Computed values

When a H atom occupying a S lattice site (H_S) in galena (lead monosulfide) is calculated with HSE06 (remark: a further charge may be stable; this method missed its lab check), the highest stable charge state is 1 e and the minimum stable charge state is 0.00 e.

When the Hf-vacancy pair (Hf_Ga–Vac_Ga) in β-gallium sesquioxide (on the Ga site with 4 O neighbours at a mean 1.84 Å and the Ga site with 4 O neighbours at a mean 1.84 Å, net spin 1 μB at charge -1 and 0 μB at charge -2, in a metastable form at charge -2) is calculated with HISS (remark: it has rearranged away from the named sites; one charge is never the lowest (negative U); this method missed its lab check), the (-2/-1) charge transition level above the VBM is 2.88 eV and the (-2/-1) charge transition level below the CBM is 2.51 eV.

When Pt diffusion by exchange with a vacancy in cubic IrAl in Pm-3m (on Ir's site, paired with a vacancy of Ir) is calculated with PBEsol on r²SCAN geometries (remark: not checked against measurements), the solute–vacancy binding energy (positive = attractive) is 0.16 eV.

When a S interstitial defect (S_i) in tetragonal dititanium nitride in P4_2/mnm (most stable site, S takes a site of N and pushes that atom out, S next to 6 Ti, host N displaced off the lattice sites, S taken from H2S with release of H2) is calculated with RPBE on rescaled r²SCAN geometries (remark: not checked against measurements; the lowest interstitial has a host atom off its site, which may take a high barrier to reach; in the undisturbed crystal it would dissolve less, bind to vacancies more strongly and perhaps move faster), the heat of solution without zero-point correction is 0.48 eV and the heat of solution with the ZPE correction calculated in r2SCAN is 0.43 eV.

When an O atom (bonded to 2 In and 1 Zn at 1.89 to 2.15 Å) in amorphous InZnO_x (In/Zn = 5/1) (defect-free, quenched sample 7) is calculated with r2SCAN (remark: such values missed their lab check; a learned potential made the glass), the ¹⁷O quadrupole coupling constant (C_Q) is 5.46 MHz and the EFG tensor asymmetry is 0.40.

When the aqueous cleavage of the Si-O bond of Si-OH at a corner of the cube Si8O12, whose other corners bear H (a cluster model of SiO2) by water (3 further explicit waters, in pure water, associative path) is calculated with ωB97M-V/C-PCM//B3LYP-D4 (remark: this method missed its lab check; the change with temperature is unreliable), the log10 of the reaction rate per bond in 1/s from the Eyring equation for pure water at 80 °C is -5.1 and the log10 of the reaction rate per bond in 1/s from the Eyring equation for pure water at 160 °C is -3.6.

We ran r²SCAN ΔSCF on r²SCAN+rVV10 geometries on an O atom (bonded to H and C, and to Hf of the surface; donating an H bond to O) of intact adsorbed CF3COOH on HfO2(-111) (monoclinic, clean surface) (coverage 0.76 per nm²) (remark: its lab check passed, but had no case like this; at best metastable, as a reacted form is lower; a bond of the surface opens) and found that its BE(O 1s) relative to E_vac of the surface prior to adsorption (single-line experimental calibration) is 538.07 eV, its O 1s binding energy shift relative to the substrate peak is 2.59 eV, its initial-state term of ΔEB(O 1s) relative to the substrate line is 1.45 eV and its ΔBE_final(O 1s) vs. substrate peak is 1.14 eV.

When a surface S atom (bonded to H and Zn; accepting an H bond from O, donating an H bond to S; 0.1 Å above the adsorbate-free surface's top heavy atom) beside reacted O3 (split into HO2 (with H from the slab, on S) and HOS (with SH from the slab, on Zn)) on zinc-blende ZnS(110), with one H2S for each top Zn, a third of them split into SH and H (coverage 0.82 per nm²) is calculated with r²SCAN ΔSCF on r²SCAN+rVV10 geometries (remark: its lab check passed, but had no case like this; the surface is metastable, as it has a lower form; other products may be lower), the BE(S 2p3/2) relative to E_vac of the surface prior to adsorption (single-line experimental calibration) is 166.40 eV, the S 2p3/2 binding energy shift relative to the substrate peak is 0.03 eV, the initial-state term of ΔEB(S 2p3/2) relative to the substrate line is -0.76 eV and the ΔBE_final(S 2p3/2) vs. substrate peak is 0.79 eV.

When OH on Sb's site in free-standing monolayer antimonene (buckled honeycomb) is calculated with HSE06, the q at EF = E_VBM + Eg/2 is 0.00 e, the most positive stable charge state is 0.00 e and the lowest stable charge state is -1 e.

When the Be-S pair (Be_Al–S_N) in aluminium nitride (charge 0) is calculated with r2SCAN (remark: such values missed their lab check, which had only other elements), the Al 2p BE(defective) − BE(pristine), initial state only, 2-atom mean for the lower-valued of 2 kinds of site at 2.8 Å from the defect centre is 0.21 eV, the Al 2p BE(defective) − BE(pristine), initial state only, single atom, higher-valued of 2 kinds of site at 2.8 Å from the defect centre is 0.27 eV, the Al 2p binding energy shift relative to defect-free bulk in the initial-state approximation (single atom 2.9 Å from the defect centre) is 0.14 eV, the ΔEB(Al 2p) relative to the perfect crystal (initial state, mean of 2 atoms 3.1 Å from the defect centre) is -0.09 eV, the ΔEB(Al 2p) relative to the perfect crystal (initial state, mean of 2 atoms 3.5 Å from the defect centre) is -0.19 eV and the ΔEB(Al 2p) relative to the perfect crystal (initial state, mean of 2 atoms 3.7 Å from the defect centre) is -0.25 eV.

When the reaction Zr-O + H2S → Zr-SH + H-O of one molecule with one Zr-O bond in amorphous ZrO2 (at one 2.23 Å bond picked for a low transition state, with the attacked Zr bonded to 6 O, and the leaving O to 4 Zr at angles of 96°, 100° and 121° to the bond, in the product) is calculated with r²SCAN+rVV10 (remark: a learned potential made the glass; other bonds change too; the attacked bond doesn't fully break), the QTAIM charge of the attacked Zr center is 2.61 e, the partial charge (Bader) on the leaving O is -1.36 e, the net atomic charge of the molecule's S from Bader analysis is -0.70 e and the transferred-H Bader charge is 0.60 e.

We ran r2SCAN on Cl on Se's site next to interstitial H in zinc-blende ZnSe in F-43m (in its lowest form at each charge) (remark: not checked against measurements) and found that its lowest eigenvalue of the elastic dipole tensor in charge state 0 (positive for lattice expansion) is -2.4 eV, its median of the three elastic dipole tensor eigenvalues for the defect with charge 0 (positive when the crystal tends to expand) is 3.4 eV and its largest principal value of the elastic dipole tensor in charge state 0 (positive for lattice expansion) is 4.7 eV.

When an O atom (bonded to 1 In and 2 Ga; 3.29 Å from the defect) at an O vacancy (charge 0; the missing O was bonded to 1 In and 2 Ga; nearest metals In at 1.5 Å, Ga at 1.8 Å, Ga at 2.5 Å, Ga at 3.0 Å and Ga at 3.6 Å) in amorphous InGaO_x (In/Ga = 1/1) is calculated with r2SCAN (remark: such values missed their lab check; a learned potential made the glass), the ¹⁷O quadrupole coupling constant (C_Q) is 6.11 MHz and the EFG tensor asymmetry is 0.14.

When a C atom (in a molecule with no bond to the surface; bonded to 3 H and C) of intact adsorbed BuNH2 on α-cristobalite SiO2(101) with 2.4 OSiMe3 and 2.4 OH per nm² (coverage 0.61 per nm²) is calculated with HSE06 ΔSCF on r²SCAN+rVV10 geometries (remark: not checked against measurements; one of several forms of this termination), the core-level C 1s binding-energy shift (relative to C bonded to 3 H and C in gaseous BuNH2) is -0.49 eV.

When the Bi-C pair (Bi_Si–C_i) in elemental silicon (net spin 1 μB at charge 0 and 0 μB at charge -1) is calculated with r2SCAN (remark: such energies were too low in their lab check), the Eem for electron capture at q = 0 (vertical, if radiative) is 0.14 eV, the E_opt (vertical), electron photoionization to the conduction band from charge -1 is 0.30 eV, the Eem^vert (h⁺ capture, initial q = -1) is 0.47 eV and the E_abs for hole photoemission to the valence band from q = 0 (vertical) is 0.63 eV.

We ran RPBE on r²SCAN geometries on Pd on W's site in amorphous W50Si20N30 (mean over sites) (remark: not checked against measurements; a learned potential made the glass) and found that its E_f of the substitutional defect relative to bulk Pd and bulk W is 0.49 eV.

When the Cl-Cl pair (Cl_Se–Cl_Se) in 2H-tungsten(IV) selenide in P6_3/mmc (2H polytype, at the measured lattice, charge 0, D3h symmetry) is calculated with r2SCAN (remark: the structure may be metastable in r2SCAN), the Cl–W separation averaged over 3 neighbouring W atoms around the defect's other Cl atom is 2.522 angstrom, the average distance between one of the two defect Cl atoms and 3 neighboring W atoms is 2.522 angstrom and the net spin magnetic moment is 0 μB.

When the aqueous cleavage of the W-O bond of WO2(OH)-OWO2OH (a cluster model of WO3) by Cl⁻ (3 further explicit waters, etchant at 1 mol/L, a path on which the metal first binds the new group) is calculated with ωB97M-V/SMD//B3LYP-D4 (remark: this method missed its lab check; no saddle was found, so a constrained structure stands in for it; includes the metal's uptake of water; the metal may hold too few waters; forms with a further bridge, which can be much lower, were left out), the ΔG_TS2 relative to the free reactants (W-O breaking, T = 25 °C) is -8.0 kJ mol⁻¹.

When diffusion of the Zr_B-Vac_B complex in cubic boron monoarsenide (path: the lowest for long-range travel, charge -2) is calculated with r2SCAN (remark: a rival form or path lies close; not checked against measurements), the lowest eigenvalue of the saddle-point elastic dipole tensor relative to the orientation-averaged ground state (positive for lattice expansion) is -19.3 eV, the intermediate principal value of the saddle-point elastic dipole tensor relative to the orientation-averaged ground state (positive = expansive) is 0.2 eV and the largest eigenvalue of ΔPij = Pij(saddle) − ⟨Pij(ground state)⟩ averaged over orientations (positive for lattice expansion) is 17.4 eV.

We ran transition-state theory on HSE06-D3(BJ)//r²SCAN+rVV10 on the reaction GeH3SiH3(g) → GeH3* + SiH3* (dissociative adsorption) at the two atoms of one dimer (bare Ge and bare Ge) on otherwise H-terminated Ge(001)-(2×1) (2.56 nm² cell) (remark: r2SCAN+rVV10 missed its lab check on barriers) and found that its log10 of the gas-surface reaction rate in s⁻¹ per free site at a reactant gas pressure of 1 Torr and 300 °C is 2.6, its log10 of the gas-surface reaction rate in s⁻¹ per free site at a reactant gas pressure of 1 Torr and 400 °C is 2.4, its log10 of the gas-surface reaction rate in s⁻¹ per free site at a reactant gas pressure of 1 Torr and 500 °C is 2.3, its log₁₀ of the first-order rate constant for reaction from the adsorbed state, in s⁻¹, at 300 °C is 7.9, its log₁₀ of the first-order rate constant for reaction from the adsorbed state, in s⁻¹, at 400 °C is 8.6 and its log₁₀ of the first-order rate constant for reaction from the adsorbed state, in s⁻¹, at 500 °C is 9.0.

When Gd-doped, O-deficient tetragonal HfO2 (P42/nmc) with Gd on 6.25% of cation sites and compensating vacancies on 1.56% of O sites (clamped to the polar phase's (001) plane at -1% biaxial strain, in its own lowest orientation, one quasi-random Hf30Gd2O63 cell) is calculated with HSE06 on r²SCAN+rVV10 geometries (remark: not checked against measurements; the tetragonal cell is distorted, and is tetragonal only on average; 4f levels left out), the ΔE_HOMO relative to the polar Pca2_1 film, aligned at the anions is -0.07 eV and the CBM position referenced to the CBM of the polar Pca21 film, using anion alignment is 1.18 eV.

We ran HSE06 (relaxed in HSE06) on O interstitial defect in a low-density amorphous InGaZnO4 network (4.75 g cm⁻³) (at a site where it rests at charge 0 as a peroxide ion, with O bonded to In at 2.17 Å, In at 2.25 Å, and O bonded to Zn at 2.09 Å, In at 2.16 Å) (remark: a learned potential made the glass; not checked against measurements, and a related check on crystals missed; one site in one model; includes a lasting rearrangement of the glass) and found that its effective correlation energy U is -1.09 eV.

When gaseous Zr(GeH3)(NMe2)3 (name: tris(dimethylamido)(germyl)zirconium) is calculated with binary-encounter-Bethe (BEB) theory on Hartree-Fock orbitals with an ωB97M-V threshold (remark: not checked against measurements), the peak total electron-impact ionisation cross-section is 31.8 Å² and the electron impact energy at maximum σ_ion is 72 eV.

We ran B3LYP-D4/C-PCM on the first intermediate in the aqueous cleavage of the Si-Si bond of Si(OH)2-Si on an edge of a ten-atom cage cut from silicon and capped with H, as on a (100) face (a cluster model of silicon) by F⁻ with NH4⁺ (3 further explicit waters, etchant at 1 mol/L, its parts already together, associative path; at this point: adduct) and found that its distance between the central Si and the leaving Si is 2.453 angstrom, its Si–F bond distance (new bond) is 1.809 angstrom and its bond angle between the newly attached and departing groups is 171 degrees.